Computed values

| compound | case | functional | remark | total energy of the uncleaved crystal at matching strain relative to that of undeformed monoclinic bulk (space group P21/c) [meV per cation] |
|---|---|---|---|---|
| slab model of the cubic ZrO2 (111) surface (Fm-3m, free-standing, 5 cation layers) | at -1.5% biaxial strain, bare, held to its symmetry | PBEsol on r²SCAN+rVV10 geometries | not checked against measurements | 151.8 |